* Si in place of one Ni atom 3.4 Å below the ferromagnetic Ni(100) surface: BEEF-vdW on rescaled rev-vdW-DF2 geometries (remark: the same calculation in rev-vdW-DF2 missed its lab check on pure metals) substitution energy ΔE_sub (Si source: solid Si, Ni sink: bulk ferromagnetic Ni) -1.49 eV, E_seg (vs. equivalent site 5.2 Å deep, negative when this site is preferred) 0.03 eV
* Zr substituting for one Ir atom at a depth of 0.6 Å in Si-terminated IrSi(011), cell edges b₀ < a₀ < c₀, Zr sits off the site in the optimized structure: rev-vdW-DF2 (remark: this method missed its lab check on pure metals) substitution energy E_sub (Zr on the Ir site, elemental solid reference states) -0.12 eV
* Si/Ti-terminated TiSi(210) with one Ti atom 0.8 Å below the surface replaced by Sb, in the b < c < a setting, Sb leaves the lattice site during relaxation: BEEF-vdW on rescaled rev-vdW-DF2 geometries (remark: the same calculation in rev-vdW-DF2 missed its lab check on pure metals) reaction energy of Sb-for-Ti substitution by SbH3 gas, with 3/2 H2(g) and solid Ti as by-products 0.95 eV, E_seg (vs. equivalent site 5.1 Å deep, negative when this site is preferred) -2.72 eV
* Zn in place of one Si atom 5.3 Å below the Si-terminated ZrSi2(021) surface, axes c < a < b: BEEF-vdW on rescaled rev-vdW-DF2 geometries (remark: the same calculation in rev-vdW-DF2 missed its lab check on pure metals) substitution energy E_sub (Zn on the Si site, elemental solid reference states) 0.74 eV